{"compound": "rhombohedral Ag3TaSSe3", "space_group": "R3m, no. 160", "system": "under biaxial strain of +2% in the (11-20) plane, other dimensions fixed", "method": "r²SCAN", "hole mass (harmonic mean over directions) [m_e]": 0.733, "energy relative to the unstrained cell [meV/atom]": 3.481, "mean in-plane stress, positive in tension [GPa]": 0.945}